DFT results

At the DFT-r2SCAN level, a (100) film of TiGeO4 (about 9 Å thick (on the ordered crystal's own axes)) shows an EA of 4.40 eV.
At the DFT-HSE06 level, the (100) surface of Fr2RbNbTe4 (I-42m) (18.4 Å film) (remark: doubtful: the cells may differ in a second way, such as a distortion that only some of them made, so their differences needn't come from the stated change) shows an EA of 3.34 eV.
At the DFT-PBEsol level, the (101̄0) face of KPbBi intermetallic (No. 186) (4.0 Å film) shows an EA of 3.83 eV.
At the DFT-r2SCAN level, TlHClBr(010) (No. 8) (12.5 Å film) shows an EA of 2.38 eV.
According to TASK, a 2D slab of AuAlClBr₃ (No. 1) (2 layers) (remark: doubtful) has an EA of 3.36 eV.
At the LDA+SOC level, a 2D slab of SbTeCl (No. 156) (1 layer) (remark: doubtful) shows an EA of 5.57 eV.
According to r2SCAN+D3(BJ), a 2D slab of tetragonal BiOBr (No. 129) (3 layers) has an EA of 4.81 eV.
At the DFT-HSE06 level, a 2D slab of CdSnSCl₂ (No. 63) (2 layers) shows an EA of 2.81 eV.